First-principles data

r²SCAN+rVV10 predicts that SiH4 adsorbed on the clean InP(110) surface (molecularly adsorbed at 0.68 per nm²) has a shortest bond from adsorbate H to surface In of 2.36 Å and a largest change in Si-H bond length on adsorption of 0.023 Å.